We ran AM05 on RbMnSe2 (space group I-4m2, No. 119) and found that its density of electronic states g(E) within roughly 0.2 eV on either side of the Fermi level is 0.488 states/eV per atom, its average v_F is 3.097 10⁵ m/s, its spin polarisation near the Fermi level is 99.99 % and its maximum spin magnetic moment on a single atom is 3.663 μB. When MoVS2Se2 (space group P3m1) (at 1 GPa) is calculated with rVV10, the density of electronic states g(E) within roughly 0.2 eV on either side of the Fermi level is 0.281 states/eV per atom, the spin polarisation near the Fermi level is -55.15 % and the maximum spin magnetic moment on a single atom is 0.772 μB.